Task: estimate the r2SCAN result for orthorhombic Ti₃PtN (Cmcm).
Answer: theoretical band gap including spin-orbit coupling 0.00 eV

Q: What does HSE06 give for tetragonal SrSnS₂F (P4/nmm)?
A: The theoretical band gap including spin-orbit coupling is 0.00 eV.